At the WC level, a LuVO3(001) slab [Pnma, No. 62] (5.1 Å thin film) shows a N(E) within ~0.2 eV of E_F of 0.597 states/eV per atom, a spin polarisation in the vicinity of the Fermi level of 100 % and a highest spin magnetic moment among all atomic sites of 1.805 μ_B.
According to HSE06 hybrid DFT, a LaRhP(110) slab [I41md, No. 109] (5.8 Å thin film) has a N(E) within ~0.2 eV of E_F of 0.436 states/eV per atom.
According to HSE06 hybrid DFT, ZrCoZn [P-62m, No. 189] has a N(E) within ~0.2 eV of E_F of 0.567 states/eV per atom.
According to optPBE-vdW, a Pu2Pt(001) slab [Pnma, No. 62] (9.2 Å thin film) has a N(E) within ~0.2 eV of E_F of 4.089 states/eV per atom, a spin polarisation in the vicinity of the Fermi level of 89.39 % and a highest spin magnetic moment among all atomic sites of 5.550 μ_B.
At the DFT (PBEsol) level, the (010) surface of Zr2S3 [C2/m] (10.7 Å film) shows a N(E) within ~0.2 eV of E_F of 0.442 states/eV per atom.
According to HSE06 hybrid DFT, a Sc3P(010) slab [Pnma, No. 62] (4.1 Å thin film) has a N(E) within ~0.2 eV of E_F of 0.469 states/eV per atom.
According to DFT-LDA, the (110) surface plane of disilicon carbide (Si2C) [I41/amd, No. 141] (5.7 Å thin film) has a N(E) within ~0.2 eV of E_F of 0.383 states/eV per atom.
At the DFT (PBEsol) level, the (110) surface of TaPd5Zn4 [P4/mmm] (8.0 Å film) shows a N(E) within ~0.2 eV of E_F of 0.519 states/eV per atom.
At the HSE06 hybrid DFT level, KRh2As2 [I4/mmm, No. 139] shows a N(E) within ~0.2 eV of E_F of 0.240 states/eV per atom.
According to DFT (PBEsol), a Ta4SnC2As(11-20) slab [P-6m2, No. 187] (6.5 Å thin film) (remark: doubtful) has a N(E) within ~0.2 eV of E_F of 0.454 states/eV per atom.
At the HSE06 hybrid DFT level, an Ag4Zn3(100) slab [I4/mmm, No. 139] (4.6 Å thin film) (remark: doubtful) shows a N(E) within ~0.2 eV of E_F of 0.342 states/eV per atom.
At the r2SCAN meta-GGA level, Y3Co2Ni [P4/mmm, No. 123] shows a N(E) within ~0.2 eV of E_F of 0.413 states/eV per atom, a spin polarisation in the vicinity of the Fermi level of 31.98 % and a highest spin magnetic moment among all atomic sites of 1.334 μ_B.
At the DFT (PBEsol) level, an YScGe2(010) slab [Pmc21, No. 26] (5.6 Å thin film) shows a N(E) within ~0.2 eV of E_F of 0.965 states/eV per atom.
According to r2SCAN meta-GGA, EuHgPb [P63mc, No. 186] (remark: doubtful: the average over energy may be far from the value at the Fermi level itself, and can even change the other way) has a N(E) within ~0.2 eV of E_F of 0.415 states/eV per atom and a spin polarisation in the vicinity of the Fermi level of 80.01 %.
At the HISS level, a V3W2Al(101) slab [P4/mmm, No. 123] (11.7 Å thin film) shows a N(E) within ~0.2 eV of E_F of 0.555 states/eV per atom.
At the DFT (PBEsol) level, a V3Mo2Ru(110) slab [P4/mmm, No. 123] (4.3 Å thin film) (remark: doubtful) shows a N(E) within ~0.2 eV of E_F of 1.373 states/eV per atom.